Computed values

Task: estimate the r2SCAN meta-GGA result for ZnAu3Sr2Ge4 (P-4m2).
Answer: SC transition temperature (mu star = 0.10) 2.1 K and SC transition temperature (mu star = 0.16) 0.91 K

Task: estimate the r2SCAN meta-GGA result for ZnCuRhMg3Y3 (P-6).
Answer: SC transition temperature (mu star = 0.10) 0.99 K and SC transition temperature (mu star = 0.16) 0.22 K

Q: What does r2SCAN meta-GGA give for CoFeLaC2 (I-4m2)?
A: The SC transition temperature (mu star = 0.10) is 0.00 K and the SC transition temperature (mu star = 0.16) is 0.00 K.

Q: What does PBEsol with spin–orbit coupling give for LuZnSn2 (P4/nmm)?
A: The SC transition temperature (mu star = 0.10) is 1.6 K and the SC transition temperature (mu star = 0.16) is 0.59 K.

Q: What does r2SCAN meta-GGA give for Cu4RuY5 (P4/mmm)?
A: The SC transition temperature (mu star = 0.10) is 0.55 K and the SC transition temperature (mu star = 0.16) is 0.00 K.

Q: What does PBEsol with spin–orbit coupling give for Hf2N (P-3m1)?
A: The SC transition temperature (mu star = 0.10) is 4.6 K and the SC transition temperature (mu star = 0.16) is 2.1 K.

Task: estimate the r2SCAN meta-GGA result for Ga16Ni7Ti6 (Fm-3m).
Answer: SC transition temperature (mu star = 0.10) 0.16 K and SC transition temperature (mu star = 0.16) 0.00 K

Task: estimate the r2SCAN meta-GGA result for Ta2Co (I4/mcm).
Answer: SC transition temperature (mu star = 0.10) 2.5 K and SC transition temperature (mu star = 0.16) 0.88 K

Q: What does r2SCAN meta-GGA give for C15 CaPd2 (Fd-3m)?
A: The SC transition temperature (mu star = 0.10) is 0.00 K and the SC transition temperature (mu star = 0.16) is 0.00 K.

Q: What does r2SCAN meta-GGA give for Al2GaC (P6_3/mmc)?
A: The SC transition temperature (mu star = 0.10) is 3.3 K and the SC transition temperature (mu star = 0.16) is 1.6 K.

Q: What does r2SCAN meta-GGA give for ScNi4Cd (F-43m)?
A: The SC transition temperature (mu star = 0.10) is 0.00 K and the SC transition temperature (mu star = 0.16) is 0.00 K.

Task: estimate the r2SCAN meta-GGA result for Heusler InAu2Y (Fm-3m).
Answer: SC transition temperature (mu star = 0.10) 2.3 K and SC transition temperature (mu star = 0.16) 1.3 K

Task: estimate the r2SCAN meta-GGA result for InSc8S4 (I4/m).
Answer: SC transition temperature (mu star = 0.10) 0.00 K and SC transition temperature (mu star = 0.16) 0.00 K

Task: estimate the r2SCAN meta-GGA result for inverse perovskite InTi3C.
Answer: SC transition temperature (mu star = 0.10) 0.00 K and SC transition temperature (mu star = 0.16) 0.00 K

Task: estimate the r2SCAN meta-GGA result for SnAg3 (I4/mmm).
Answer: SC transition temperature (mu star = 0.10) 0.58 K and SC transition temperature (mu star = 0.16) 0.11 K

Q: What does r2SCAN meta-GGA give for Nb7B4C4 (Immm)?
A: The SC transition temperature (mu star = 0.10) is 1.2 K and the SC transition temperature (mu star = 0.16) is 0.18 K.

Q: What does PBEsol with spin–orbit coupling give for Sc3Sb2Te (Immm)?
A: The SC transition temperature (mu star = 0.10) is 0.00 K and the SC transition temperature (mu star = 0.16) is 0.00 K.

Task: estimate the r2SCAN meta-GGA result for L12 LaPb3 (Pm-3m).
Answer: SC transition temperature (mu star = 0.10) 4.6 K and SC transition temperature (mu star = 0.16) 2.9 K

Task: estimate the r2SCAN meta-GGA result for BiNiSe (P213).
Answer: SC transition temperature (mu star = 0.10) 0.00 K and SC transition temperature (mu star = 0.16) 0.00 K

Task: estimate the PBEsol with spin–orbit coupling result for Au2Nb3 (I4/mmm).
Answer: SC transition temperature (mu star = 0.10) 1.6 K and SC transition temperature (mu star = 0.16) 0.41 K

Q: What does r2SCAN meta-GGA give for Sc3Se4 (C2/m)?
A: The SC transition temperature (mu star = 0.10) is 0.00 K and the SC transition temperature (mu star = 0.16) is 0.00 K.

Q: What does r2SCAN meta-GGA give for Zr2CN (R-3m)?
A: The SC transition temperature (mu star = 0.10) is 4.3 K and the SC transition temperature (mu star = 0.16) is 1.2 K.

Q: What does PBEsol with spin–orbit coupling give for Pt3Ta (Pmmn)?
A: The SC transition temperature (mu star = 0.10) is 0.39 K and the SC transition temperature (mu star = 0.16) is 0.00 K.

Q: What does r2SCAN meta-GGA give for Ga4La3Cl (I4/mcm)?
A: The SC transition temperature (mu star = 0.10) is 0.13 K and the SC transition temperature (mu star = 0.16) is 0.00 K.